First-principles data

formula & space group & system & theory & remark & result \\
\hline
MgLaNi2Ga2 & P-3m1 & - & r2SCAN meta-GGA & - & density of electronic states g(E) within roughly 0.2 eV on either side of the Fermi level 0.570 states/eV per atom; polarization-averaged intraband plasma energy 4.270 eV; ω$_{p}$ (basal plane) 4.752 eV; bare c-axis plasma frequency ω$_{p}$,c 3.086 eV; mean ρ$_{0}$ × λ over crystal directions 14.31 10⁻¹⁶ Ω m²; ab-plane ρ × λ 12.57 10⁻¹⁶ Ω m² \\
Cu1 Hf1 Sn1 & P6$_{3}$mc & same cell size and shape as CuTiSn & GGA-PBEsol & - & density of electronic states g(E) within roughly 0.2 eV on either side of the Fermi level 0.291 states/eV per atom; polarization-averaged intraband plasma energy 3.421 eV; ω$_{p}$ (basal plane) 2.235 eV; bare c-axis plasma frequency ω$_{p}$,c 5.012 eV; mean ρ$_{0}$ × λ over crystal directions 21.69 10⁻¹⁶ Ω m²; ab-plane ρ × λ 47.82 10⁻¹⁶ Ω m² \\
Fe3 Os1 Ru2 Ta3 Zn3 & Imm2 & - & PET-OMat-S (machine-learned potential) & - & isotropic shear modulus μ (Hill approximation) 78.32 GPa; isotropic Young's modulus in the Voigt–Reuss–Hill (VRH) scheme 208.1 GPa; frequency of the highest optical mode at Γ in the computed cell 236.8 cm-1; alloy formation enthalpy from the F$\bar{4}$3m parent compounds TaRuFeZn and TaOsFeZn -0.736 meV atom⁻¹; Hill-averaged Poisson ratio 0.329; polycrystalline P-wave velocity 4.906 km s⁻¹ \\
Ag8 Au2 In1 Sb1 & C2/m & at p = 10 GPa & r2SCAN+D3(BJ) & - & mean atomic volume 16.6 Å³/atom \\
beta-Sn & - & (110)-plane biaxial strain: -1% & PET-OMAD-S (machine-learned potential) & - & strain energy E$_{s}$ 1.429 meV atom⁻¹; avg. in-plane stress (+ = tension) -0.875 GPa \\
KLaIn2Br6 & R3 & - & HISS+SOC & - & theoretical bandgap 4.27 eV \\
Al9 Nb1 Ta2 & Fmmm & - & HSE06 hybrid DFT & - & theoretical bandgap 0.00 eV \\
Ag5 Sr1 & F$\bar{4}$3m & same cell size and shape as LaAg$_{5}$ & GGA-PBEsol & - & density of electronic states g(E) within roughly 0.2 eV on either side of the Fermi level 0.509 states/eV per atom; polarization-averaged intraband plasma energy 4.575 eV; mean ρ$_{0}$ × λ over crystal directions 17.52 10⁻¹⁶ Ω m² \\
Mg3ZnGe4As8 & P1 & - & HSE06 hybrid DFT & - & frequency of the highest optical mode at Γ in the computed cell 302.8 cm-1; alloy formation enthalpy from the Pna21 parent compounds ZnGeAs$_{2}$ and MgGeAs$_{2}$ 5.273 meV atom⁻¹ \\
Ag1 Ir1 Nb1 Pt1 & Pmmm & - & HSE06 hybrid DFT & - & theoretical bandgap 0.00 eV \\
PdAgO2 & Pmmm & -2% biaxial strain in the (001) plane & MACE-MPA-0 (machine-learned potential) & without LO-TO splitting & highest-frequency Γ mode without LO–TO splitting 484 cm-1 \\
Cd2 Sn1 Te5 Zn2 & Imm2 & - & DFT-LDA & - & mean atomic volume 32.6 Å³/atom \\
LuTaAs2 & P63/mmc & - & HSE06 hybrid DFT & - & elastic constant C$_{33}$ 210.3 GPa; elastic constant C$_{44}$ 97.98 GPa; Hill-averaged Poisson ratio 0.254; polycrystalline P-wave velocity 4.613 km s⁻¹; transverse acoustic velocity v$_{T}$ in polycrystalline form 2.650 km s⁻¹; elastic Debye temperature θ$_{D}$ 323.9 K \\
B1 Pt2 & P6$_{3}$/mmc & - & SCAN & - & density of electronic states g(E) within roughly 0.2 eV on either side of the Fermi level 0.542 states/eV per atom \\
S3 Se1 V1 W1 & P3m1 & +1.5% equibiaxial strain in (0001), other strain components zero & r2SCAN+D3(BJ) & - & lowest Γ-point phonon frequency excluding acoustic modes (imaginary reported as negative) 29.03 cm-1 \\
Cr3 Ir2 Pd1 Zr6 & Cmmm & - & SevenNet-0 (machine-learned potential) & without LO-TO splitting & highest-frequency Γ mode without LO–TO splitting 253 cm-1 \\
K1 Mg4 Sb3 & R$\bar{3}$m & (0001)-plane biaxial strain: +1% & GGA-PBEsol & without LO-TO splitting & highest-frequency Γ mode without LO–TO splitting 302 cm-1 \\
Al1 Ga2 N3 & P3m1 & - & r2SCAN meta-GGA & - & lattice parameter along the a axis 3.153 Å; c lattice constant 7.727 Å; calculated density 5.202 g/cm^3; mean nearest-neighbour distance 1.917 Å; min. N–1NN distance 1.883 Å; longest N–neighbour distance in the first coordination sphere 1.964 Å \\
Cs3AuI2 & I4/mmm & - & r2SCAN meta-GGA & - & lowest Γ-point phonon frequency excluding acoustic modes (imaginary reported as negative) 15.30 cm-1; mean electronic dielectric constant ε$_{∞}$ 2.874; static refractive index n(0) averaged over directions 1.695; double refraction (n$_{e}$ − n$_{o}$) -0.003 \\
La2SnN & R-3m & - & GGA-PBEsol & without LO-TO splitting & highest-frequency Γ mode without LO–TO splitting 304 cm-1 \\
Mg1 Rh2 W1 & P4/mmm & - & GGA-PBEsol & - & density of electronic states g(E) within roughly 0.2 eV on either side of the Fermi level 0.625 states/eV per atom; mean magnitude of the group velocity on the Fermi surface 5.244 10⁵ m/s; isotropic shear modulus μ (Hill approximation) 102.7 GPa; isotropic Young's modulus in the Voigt–Reuss–Hill (VRH) scheme 258.7 GPa; elastic constant C$_{11}$ 367.2 GPa; elastic constant C$_{12}$ 88.60 GPa \\
Pb5S2Se3 & I4/mmm & +3% biaxial strain in the (001) plane & GGA-PBEsol & - & theoretical direct band gap 0.305 eV \\
S2 Te1 & Fdd2 & - & r2SCAN meta-GGA & without LO-TO splitting & highest-frequency Γ mode without LO–TO splitting 360 cm-1 \\
Fe1 Ir2 Rh2 & Cm & - & HISS & not the ground state & total magnetic moment per atom 0.89 μB per atom \\
Y2Co3Ge & R-3m & - & HSE12 & - & mean atomic volume 15.3 Å³/atom \\
O4 Si1 Ti1 & I$\bar{4}$ & - & GGA-PBEsol & doubtful & electron effective mass m* 3.62 mₑ \\
Al1 In3 N4 & R$\bar{3}$m & - & GGA-PBEsol & - & lowest Γ-point phonon frequency excluding acoustic modes (imaginary reported as negative) 90.51 cm-1; average lattice thermal conductivity at room temperature 5.905 W m-1 K-1; phonon thermal conductivity perpendicular to the c-axis at room temperature 6.203 W m-1 K-1; lattice thermal conductivity κ$_{L}$ along c at room temperature 5.309 W m-1 K-1; isotopically pure lattice thermal conductivity κ$_{pure}$ at room temperature, averaged over x, y and z 5.908 W m-1 K-1 \\
C4 Mo2 Si1 Ti1 & P3m1 & - & GGA-PBEsol & - & E$_{form}$ 0.19 eV/atom \\
Sc2CrAuC & P4/mmm & at 4 GPa & r2SCAN+SOC & - & theoretical bandgap 0.00 eV \\
Ge2 Hf1 O4 & P4$_{2}$/mbc & - & MACE-MPA-0 (machine-learned potential) & - & E$_{form}$ -2.23 eV/atom \\
AuGaSe2 & P42/m & - & r2SCAN meta-GGA & - & theoretical bandgap 2.45 eV \\
Hf1 Se6 Sn2 & C2/m & - & r2SCAN+rVV10 & - & hole effective mass m$_{h}$* harmonically averaged over directions 0.424 mₑ \\